Simulation summary

| crystal | space group | method | elastic Debye temperature [K] |
|---|---|---|---|
| InGa3Sb3As | Cm, monoclinic | PET-OMAD-S (machine-learned potential) | 230.8 |
| RbKAuP | P2_1/m, monoclinic | DFT-PBEsol | 153.6 |
| MnFe5Al3 | Fmm2, orthorhombic | PET-OMat-S (machine-learned potential) | 520.2 |
| SrPdP | P-6m2, hexagonal | DFT-PBEsol | 301.3 |
| Mg4SnS4Te | R3m, rhombohedral | DFT-PBEsol | 385.3 |
| LuScSe2 | P4/mmm | DFT-HSE06 | 260.7 |
| Ca2MgNi2 | Immm | DFT-PBEsol | 333.0 |
| TaNbNi2 | P4/mmm, tetragonal | DFT-PBEsol | 299.5 |
| MoCu2Al | P4mm, tetragonal | DFT-PBEsol | 418.2 |
| Sr2SnGaSi | Pm, monoclinic | DFT-PBEsol | 261.3 |
| SnGeSi4 | Imm2, orthorhombic | GFN1-xTB (tight binding) | 359.8 |
| TlNbO4 | P2/c, monoclinic | HSE12s+SOC | 371.4 |
| Zn5STe4 | I-4 | DFT (LDA) | 252.1 |
| Al2BNP2 | Cm | DFT-PBEsol | 735.0 |
| Co2Sn3Si | Pn-3m, cubic | PET-OMAD-S (machine-learned potential) | 308.7 |
| magnesium monosulfide | Pmmn, orthorhombic | DFT-r2SCAN | 335.5 |
| HfTa3C4 | Cmmm, orthorhombic | HISS | 615.7 |
| magnesium indium telluride | P-42m, tetragonal | DFT-PBEsol | 163.8 |
| Ca3ZnN2O | P4/mmm, tetragonal | DFT (LDA) | 567.4 |
| KLi4NBr2 | R-3m, rhombohedral | DFT-HSE06 | 309.5 |
| VNi | P4/mmm, tetragonal | optB86b-vdW | 495.4 |
| K2AlGaTe4 | I-42m, tetragonal | DFT (LDA) | 195.5 |
| K2HgBr3Cl | Cm, monoclinic | DFT-PBEsol | 138.8 |
| SrIn5Pd2 | Immm | SevenNet-0 (machine-learned potential) | 134.8 |
| Ga2Al2N3As | Cmm2 | DFT-r2SCAN | 582.6 |
| CaYPdAg | F-43m, cubic | DFT-PBEsol | 246.1 |
| ZnGa4As4S | R3m | DFT-PBEsol | 336.2 |
| GaAl3As3Sb | Cm, monoclinic | SevenNet-l3i5 (machine-learned potential) | 298.1 |
| LiTlTiF6 | P312 | DFT-PBEsol | 220.1 |
| CoMgSb | F-43m, cubic | DFT-PBEsol | 350.5 |
| Ba2CaMgN8 | C2 | PET-OMat-S (machine-learned potential) | 280.6 |
| Pd2RhAl | P4/mmm | DFT-PBEsol | 373.6 |